Si vacancy near the interface of a SiO2 layer on 4H-SiC(1-100), 3-C, 1-O bonded site in 4H-SiC, 0.2 Å from interface 2 by DFT-HSE06 (remark: one site in one model; one charge is only metastable; this method missed its lab check) => E_vert(-3 → -4) − EV in 4H-SiC 4.06 eV, E_rel (q: -3 → -4, after the vertical transition) 0.36 eV, E_vert(-4 → -3) − EV in 4H-SiC 3.30 eV, E_rel (q: -4 → -3, after the vertical transition) 0.41 eV, mass-weighted structural difference between the equilibrium geometries in charge states -3 and -4 1.1 amu^½ Å